DFT results

At the LDA level, Mo2CAs (Pmm2) shows a density of states within about 0.4 eV of the Fermi energy of 0.473 states/eV per atom.
At the OFR2 level, cubic Mn2CoSn (F-43m, no. 216) (at 20 GPa) (remark: doubtful) shows a density of states within about 0.2 eV of the Fermi energy of 0.860 states/eV per atom, an average Fermi velocity of 1.290 10⁵ m/s, a spin polarization near EF of 98.98 % and a maximum atom-resolved spin moment of 2.880 μB.
At the vdW-DF-cx level, TiMn2Pt (P4/mmm) (spins up-up-down-down) shows a maximum atom-resolved spin moment of 2.044 μB and an energy relative to the ferromagnetically initialized state of 9.976 meV per Mn atom.
At the r2SCANh level, SnPt2S4Se2 (P3m1) (+0.75% biaxial strain in the (0001) plane) shows a calculated lowest direct bandgap of 1.613 eV.
At the HSE06+D3 level, tetragonal oxygen (P42/mnm, no. 136) (at 3 GPa) shows a maximum atom-resolved spin moment of 0.830 μB.
At the r2SCAN level, trigonal K2MgCoH6 (P-3m1, no. 164) shows an elastic stiffness constant C33 of 116.9 GPa, an elastic stiffness constant C44 of 10.89 GPa, a Poisson's ratio νH in the Hill approximation of 0.218, an aggregate compressional wave velocity VP of 4.752 km s⁻¹, a speed of sound (shear waves, polycrystal) of 2.854 km s⁻¹ and a Debye characteristic temperature from elastic data of 390.9 K.
According to PET-OMat-S (machine-learned potential), tetragonal MnPt3Ni4 (P4/mmm, no. 123) (-1% biaxial strain parallel to (001)) (remark: not the ground state) has a cell volume per atom of 12.9 Å^3/atom.
At the HSE06 level, tetragonal ordered Zn2S0.5Se0.5Po (I-42m, no. 121) (+3% strain along [110], no Poisson relaxation) shows a calculated VBM–CBM gap of 0.79 eV.
According to HSE06, hexagonal Mg2PtAl (P63/mmc, no. 194) has a heat of formation of -0.80 eV/atom.
According to OFR2, orthorhombic TiPt3Al5 (Imm2, no. 44) (+2% strain applied along the [100] axis) has a density of states within about 0.2 eV of the Fermi energy of 0.568 states/eV per atom.
According to PBEsol, tetragonal U2Cu4P5 (I4/mmm, no. 139) has a heat of formation of -0.52 eV/atom.
According to OFR2, trigonal Ba3NbFe2S9 (P-3m1, no. 164) has a magnetization M of 0.52 μ_B/atom.
According to MACE-MPA-0 (machine-learned potential), trigonal ordered Mg0.5Hg0.5Se0.25Te0.75 (P3m1, no. 156) has a heat of formation of -0.55 eV/atom.
According to PET-OMat-S (machine-learned potential), tetragonal In8Al (I4/mmm, no. 139) has a frequency of the lowest Γ-point optical mode (negative values denote imaginary frequencies) of 31.03 cm-1.
According to r2SCAN, monoclinic ordered PbSnS1.5Te0.5 (Cm, no. 8) has a median energy of optical transitions of 2.679 eV.
At the HISS+SOC level, cubic HfNi4Au (F-43m, no. 216) shows a cell volume per atom of 12.7 Å^3/atom.
According to LDA, CS2 (P42/mnm) (+2.25% biaxial strain in the (001) plane, other dimensions held) has a frequency of the lowest Γ-point optical mode (negative values denote imaginary frequencies) of 36.55 cm-1.
At the PET-MAD-S 1.6 (machine-learned potential) level, ScPd6Pb2 (P-62m) shows a cell volume per atom of 17.8 Å^3/atom.
According to EV93, orthorhombic Sr6ZnAl (Pmmm, no. 47) has a density of states within about 0.4 eV of the Fermi energy of 0.977 states/eV per atom.
At the r2SCAN+rVV10 level, tetragonal Ni5GaSe2 (I4/mmm, no. 139) (-1% biaxial strain parallel to (001)) shows an εzz (z normal to the (001) plane) of 1.019 %.
According to r2SCAN, orthorhombic ordered Na0.75Li0.25Se (Amm2, no. 38) has a harmonic average of the effective mass of holes over crystal directions of 1.994 m₀.
At the PET-OMat-S (machine-learned potential) level, monoclinic Sr3Al2Cd4 (C2/m, no. 12) shows a heat of formation of -0.29 eV/atom.
At the LDA level, GaBi4Se7 (P-3m1) (remark: doubtful: it includes the strain energy of another functional's geometry) shows a heat of formation of -0.33 eV/atom.
According to r2SCAN, monoclinic ordered Ga2.5Al0.5N2As (Cm, no. 8) has a cell volume per atom of 14.4 Å^3/atom.
According to LDA, K3Nb2S11 (C2/c) (remark: doubtful) has a harmonic average of the effective mass of holes over crystal directions of 4.488 m₀.
At the PBEsol level, tetragonal Ti2Co8Zn3InGa2 (I4/mmm, no. 139) shows a reflectivity at 589 nm of 57.12 %, a refractive index at 589 nm of 3.482, an extinction coefficient at 589 nm of 3.520, a refractive index at 193 nm of 1.786 and an extinction coefficient at 193 nm of 2.032.
At the vdW-DF3-opt2 level, CaGeSe2 (Fd-3m) shows an electron band mass of 0.26 m₀.
According to HSE06, TiWN (P4/nmm) (remark: without LO-TO splitting) has an ω_max(Γ) of 665 cm-1.
According to LDA, Ni7Mg (Fm-3m) has a density of states within about 0.2 eV of the Fermi energy of 1.324 states/eV per atom, a spin polarization near EF of -58.55 % and a maximum atom-resolved spin moment of 0.438 μB.
According to HSEsol, rhombohedral Sr2Cu2Al (R-3m, no. 166) (-1.2% biaxial strain parallel to (0001)) has a density of states within about 0.2 eV of the Fermi energy of 0.500 states/eV per atom.
At the rev-vdW-DF2 level, SbS2 (C2/m) (+1.5% biaxial strain in the (001) plane) shows an electron band mass of 0.46 m₀.
At the r2SCAN level, Mg3CdPbSeTe4 (Cm) (on the lattice of Mg3CdHgSeTe4) shows a calculated VBM–CBM gap of 1.85 eV.